Simulation summary

We ran transition-state theory on rev-vdW-DF2//r²SCAN+rVV10 (no better than guessing on published processes) on the initial uptake of HfCl4 after the inhibitor bis(dimethylamino)dimethylsilane (100 Pa; a layer with a one-molecule gap in each cell wherever it stays) on bare Mo(110) as against amorphous SiO2 with 4.1 × 10¹⁴ OH/cm² (precursor at 10 Pa) (remark: this method missed its lab check on sticking probabilities; first steps on ideal surfaces, not a film's selectivity; one patch of a glass that a learned potential made; the slab has a lower form; this approach missed its lab check on selectivity; uptake on Mo(110) may be too high; uptake on SiO2 may be too high) and found that its log10 of the uptake rate ratio of Mo(110) to SiO2 at 150 °C is 2.3 and its log10 of the uptake rate ratio of Mo(110) to SiO2 at 250 °C is 2.8.